DFT results

triclinic Te3SeO8 [P-1], V_Se, in the growth limit that most favours this defect | r²SCAN+rVV10 with HSE06 band edges (remark: further charges may be stable; From another starting structure this defect rearranged the whole cell, so a lower form exists, its energies are upper limits, and its levels may be wrong) | formation energy with the Fermi level at midgap 2.63 eV